Computed values

Compound & Space group & Case & Functional & Result \\
\hline
In2AlAsSb2 & P3m1 & - & DFT (r2SCAN) & frequency of the lowest Γ-point optical mode (negative values denote imaginary frequencies) 25.75 cm⁻¹ \\
La4Ba3O9 & R3 & - & DFT-PBEsol & bulk modulus B0 96 GPa \\
RuCu3Al2 & Cmmm & - & DFT-PBEsol & bulk modulus B0 163 GPa \\
HgCa2P2 & I4/mmm & - & DFT-PBEsol & frequency of the lowest Γ-point optical mode (negative values denote imaginary frequencies) 56.25 cm⁻¹ \\
ZnNaRbO2 & C2/c & lattice fixed to that of KNaZnO2 & DFT (r2SCAN) & frequency of the lowest Γ-point optical mode (negative values denote imaginary frequencies) 62.77 cm⁻¹ \\
ordered ZnS0.8Te0.2 & Imm2 & - & DFT (r2SCAN) & hole effective mass mh* harmonically averaged over directions 0.443 m_0; G_VRH 33.23 GPa; aggregate Young's modulus Y (VRH) 86.16 GPa; highest phonon frequency at q = 0 for the cell used in the calculation 329.6 cm⁻¹; Poisson's ratio (Voigt–Reuss–Hill average) 0.296; longitudinal sound velocity vl (polycrystalline) 5.012 km/s \\
MoNbTi2Si4 & Pmm2 & - & DFT-PBEsol & DOS within ~0.2 eV of EF 0.535 states/eV per atom \\
LaAgPt2Zn2 & Cccm & - & DFT-PBEsol & volume per atom 18.0 A^3/atom \\